Calculated properties

At the r2SCAN+U+rVV10 level, NiTc3O8 (No. 166) shows a density of 5.76 g/cc, a formation energy with respect to competing phases of 245 meV atom⁻¹ and a DOS at the Fermi level of 0.38 per eV per atom.
According to r2SCAN meta-GGA, the (100) facet of NaAgGa2O4 (No. 82) (remark: with the H2O split) has an energy of adsorption of H2O at a metal or metalloid ion site of -1.56 eV and a cation-site adsorption energy of CO relative to that of H2O of 0.69 eV.
According to HSEsol, Cu8In7AlSe8S8 (No. 5) has a formation energy per atom of -0.65 eV atom⁻¹.
At the r2SCAN+rVV10 level, Sn4SbSe7 (No. 8) shows a G of 17 GPa and a modulus of elasticity of 43 GPa.
According to r2SCAN meta-GGA, an isolated Si impurity in YZr2N3 (No. 139) has a silicon heat of solution of 1.34 eV, an enthalpy of dissolution per Si atom at saturation of 3.07 eV and a V(cell with one Si solute) − V(pristine cell) of 15.1 Å^3.
According to r2SCAN meta-GGA, Ho8Cr7MoO32 (No. 23) (remark: 4f moments left out) has a largest site-resolved magnetic moment of 1.35 Bohr magnetons, a saturation magnetization of 0.15 T and an energy gain of the FM state over the most stable alternative spin configuration of 4 meV per magnetic atom.
At the r2SCAN meta-GGA level, VPd15B8 (Cm) shows a G of 47 GPa and a modulus of elasticity of 128 GPa.
According to r2SCAN meta-GGA, the (100) facet of Ca3Pd2Cu (No. 62) has a surface energy γ of 0.77 J/m².
According to r2SCAN+rVV10, the (11-20) surface of nickeline (NiAs) (P63/mmc) (no spin) has a vacuum work function of 5.00 eV.
According to r2SCAN meta-GGA, Ag8Ge4TeSe4S7 (No. 1) has a highest hole effective mass in any crystal direction of 2.19 m0, a splitting between the top two valence bands at the VBM of 0.17 eV, a smallest energy separation to the next band among states near the valence band maximum of 0.02 eV and an abs(Ev↑ − Ev↓) of 0.00 eV.
At the r2SCAN+rVV10 level, Cs2AgNbTe4 (No. 70) shows a theoretical energy band gap of 1.46 eV.
At the r2SCAN meta-GGA level, the (201) facet of ZrCuSi (No. 62) shows a surface energy γ of 2.12 J/m².
According to r2SCAN meta-GGA, the (110) facet of thortveitite-type indium disilicate has an IP of 7.58 eV.
At the r2SCAN meta-GGA level, Ca6Sn2NF (No. 225) shows a magnetization M of 0.00 μB/atom.
At the HSE06 hybrid DFT level, ordered TeBrCl (No. 1) shows a theoretical energy band gap of 2.04 eV.
At the DD-r2SCANH with spin-orbit coupling level, bismuth triazide (Bi(N3)3) (No. 2) shows a bandgap difference (lowest direct − fundamental, DD-r2SCANH) of 0.05 eV.